First-principles data

When CaF2-type cobalt disilicide (uniaxial strain ∥ [111]: -1.2%) is calculated with LDA, the electronic density of states near the Fermi level (within about 0.2 eV) is 0.331 states/eV per atom, the mean Fermi speed is 7.628 10⁵ m/s, the ΔE vs. the undeformed cell is 1.507 meV per atom and the stress along the uniaxial loading direction (positive for tension) is -3.260 GPa.